formula & space group & method & remark & ΔH$_{mix}$ relative to Pt$_{2}$Ni$_{3}$Si$_{2}$ (C2/m) and Pt$_{2}$Fe$_{3}$Si$_{2}$ (C2/m) [meV per atom] \\
\hline
Pt$_{2}$Fe$_{2}$NiSi$_{2}$ & #8 & DFT-r2SCAN & doubtful: the cell and its end members may not have kept one structure & 16.40 \\